Compound & Space group & Case & Functional & Result \\
\hline
rhombohedral Hg$_3$B$_2$O$_6$ & No. 167 & 2D form, number of layers: 1 & PBE+D3(BJ) & mean NN distance 1.554 Å; geometric thickness (center to center of the outermost atoms) 0.011 Å; lattice parameter along the a axis 9.217 Å \\
rhombohedral GeSb$_2$Se$_4$ & No. 160 & 2D form, number of layers: 1 & rev-vdW-DF2 & mean NN distance 2.784 Å; geometric thickness (center to center of the outermost atoms) 10.53 Å; lattice parameter along the a axis 3.988 Å \\
orthorhombic ZrGeO$_4$(010) surface & No. 65 & 16.9 Å slab & PBE & mean NN distance 1.955 Å; film thickness measured between the outermost atomic centers 16.12 Å; closest atom–atom distance 1.863 Å \\
cinnabar CdTe(10$\bar{1}$0) surface & - & 9.1 Å slab & PBEsol & mean NN distance 2.759 Å; film thickness measured between the outermost atomic centers 8.542 Å; closest atom–atom distance 2.704 Å \\
NaMnF4 & P21/c & (001) surface, 11.2 Å film & PBE & mean NN distance 1.931 Å; film thickness measured between the outermost atomic centers 10.05 Å; closest atom–atom distance 1.823 Å \\
Ni2GeSi & Pmn21 & (100) surface, 8.4 Å film & PBEsol & mean NN distance 2.275 Å; film thickness measured between the outermost atomic centers 6.846 Å; closest atom–atom distance 2.227 Å \\
rhombohedral ordered Na$_{0.5}$Li$_{0.5}$Cl(11$\bar{2}$0) surface & No. 166 & 7.5 Å slab & PBEsol & mean NN distance 2.442 Å; film thickness measured between the outermost atomic centers 5.824 Å; closest atom–atom distance 2.334 Å \\
tetragonal ZrSiSe(100) surface & No. 129 & 9.0 Å slab & PBEsol & mean NN distance 2.637 Å; film thickness measured between the outermost atomic centers 7.498 Å; closest atom–atom distance 2.474 Å \\
tetragonal ordered Ta$_{0.5}$Nb$_{0.5}$Ru(110) surface & No. 123 & 4.3 Å slab & PBEsol & mean NN distance 2.595 Å; film thickness measured between the outermost atomic centers 2.144 Å; closest atom–atom distance 2.587 Å \\
rhombohedral SnBiSbTe$_4$ & No. 160 & 2D form, 2 layers thick & rev-vdW-DF2 & mean NN distance 3.094 Å; geometric thickness (center to center of the outermost atoms) 25.16 Å; mean layer spacing 13.97 Å \\
Bi2O2Te & I4/mmm & (101) surface, 11.4 Å film & r2SCAN & mean NN distance 2.395 Å; film thickness measured between the outermost atomic centers 9.772 Å; closest atom–atom distance 2.154 Å \\
trigonal ordered Ga$_{0.25}$Al$_{0.75}$N(11$\bar{2}$0) surface & No. 156 & 7.8 Å slab & PBEsol & mean NN distance 1.851 Å; film thickness measured between the outermost atomic centers 6.423 Å; closest atom–atom distance 1.786 Å \\